Simulation summary

HSE run on Rb3NaS2 [Ibam] finished: calculated band gap = 3.09 eV
HSE run on Ga4K2O7 [P-31m, #162] finished: calculated band gap = 4.89 eV
HSE run on Pd4AgAu [Cmmm] finished: calculated band gap = 0.00 eV
HSE run on PaCe3K4S8 [R-3m, #166] finished: calculated band gap = 0.00 eV
HSE run on ReCuSr2N4 [P2_1/m, #11] finished: calculated band gap = 1.79 eV
HSE run on PuIn2Ba3O9 [P-3m1, #164] finished: calculated band gap = 2.35 eV
HSE run on AgNa5Br6 [C2/m, #12] finished: calculated band gap = 4.25 eV
r2SCAN+rVV10 run on C14H13N3O6 [P2_1, #4] finished: calculated band gap = 2.20 eV
HSE run on CaSnCl6 [C2/m] finished: calculated band gap = 3.81 eV
HSE run on MnBaO2Br [Cmcm, #63] finished: calculated band gap = 4.74 eV
r²SCAN run on Be3MgRbF9 [P-6c2, #188] finished: calculated band gap = 8.16 eV
HSE run on Na2ZnMnO4 [P2/m] finished: calculated band gap = 2.22 eV